First-principles data

We ran HSE06 on r2SCAN geometries on an O atom (bonded to 1 In, 1 Ga and 1 Zn; to 2 In, 1 Ga and 1 Zn without the defect; 2.36 Å from the defect) at an O vacancy (charge +2; the missing O was bonded to 2 In and 1 Zn; nearest metals In at 2.2 Å, Zn at 2.3 Å, In at 2.4 Å, Ga at 3.2 Å and In at 3.5 Å) in low-density non-crystalline InGaZnO4 (mass density 4.75 g/cm³) (remark: such values missed their lab check; a learned potential made the glass; includes a lasting rearrangement of the glass) and found that its ¹⁷O quadrupolar coupling constant C_Q is 5.13 MHz.